{"formula": "delta-Ga3Ni5", "xc": "PBE", "DOS within ~0.2 eV of EF [states/eV per atom]": 0.499}
{"formula": "WMoP2Br2", "sg": "P-6m2", "case": "at 4 GPa", "xc": "r2SCAN+rVV10", "DOS within ~0.2 eV of EF [states/eV per atom]": 0.822}
{"formula": "gold (Au)", "sg": "Fm-3m", "case": "P = 2 GPa", "xc": "PBEsol", "DOS within ~0.2 eV of EF [states/eV per atom]": 0.282, "⟨vF⟩ [10⁵ m/s]": 13.41, "Tm [K]": 1203, "lab value": "Au (Fm-3m) at ambient pressure: melting point 1063 °C (bulk)"}
{"formula": "barium iron niobate (Ba2FeNbO6)", "sg": "P4/mmm", "xc": "AM05+U", "remark": "not the ground state", "DOS within ~0.2 eV of EF [states/eV per atom]": 0.042, "spin polarization ratio near the Fermi energy [%]": 46.72, "maximum local spin moment [μB]": 4.257}
{"formula": "GeIrPd", "sg": "P4/nmm", "xc": "PW91", "DOS within ~0.2 eV of EF [states/eV per atom]": 0.741}
{"formula": "Ba2O6RuZr", "sg": "Fm-3m", "xc": "PBEsol", "DOS within ~0.2 eV of EF [states/eV per atom]": 0.253, "spin polarization ratio near the Fermi energy [%]": -88.20, "polycrystalline shear modulus in the Voigt-Reuss-Hill approximation [GPa]": 96.97, "Hill-averaged Young's modulus [GPa]": 246.1, "single-crystal elastic constant C11 [GPa]": 344.9, "single-crystal elastic constant C12 [GPa]": 93.64}
{"formula": "ordered KMg0.5Hg0.5Br3", "sg": "P4/mmm", "case": "P = 4.5 GPa", "xc": "PBE", "DOS within ~0.2 eV of EF [states/eV per atom]": 0.039}
{"formula": "ordered Ta0.25Nb0.75N", "sg": "Imm2", "xc": "rSCAN", "DOS within ~0.2 eV of EF [states/eV per atom]": 0.173}